1. MoO3·H2O (P1): r2SCAN+rVV10 bulk modulus 43 GPa
2. NiPtO3 (R-3), temperature: 300: Boltzmann equation in r2SCAN+U (remark: without scattering by spins) κ_l,avg at T = 300 K from r²SCAN+U 26.3 W m⁻¹ K⁻¹, r2SCAN+U BTE phonon thermal conductivity κ_ph in the direction of poorest heat conduction at 300 K 18.86 W m⁻¹ K⁻¹, lattice thermal conductivity anisotropy κ_max/κ_min at 300 K (r2SCAN+U, BTE) 1.59
3. Ta2WSb (P42/mmc), (110) surface: r2SCAN+rVV10 work function Φ 4.2 eV
4. Ti3BeB4C (P-6m2): r2SCAN shear modulus G 251 GPa, Young's modulus E 564 GPa